Simulation summary

According to r2SCAN+D3(BJ), a neutral Cu interstitial in NbCl2BrI (space group Immm) (30-atom cell) has a largest shift of a host atom of 0.126 Å.